Calculations on Na on Zn's site next to Na on Zn's site in wurtzite ZnO in P63mc (charge -1, spin 1/2, about Cs symmetry, nucleus: Zn with 4 O at 1.92 to 1.99 Å, 3.08 Å from the atom with the most spin) with PBEsol on HSE06 geometries (remark: another electronic state than HSE06's) yield a CQ(⁶⁷Zn) of -7.26 MHz and a Voronoi spin population of the atom of 0.004 electrons.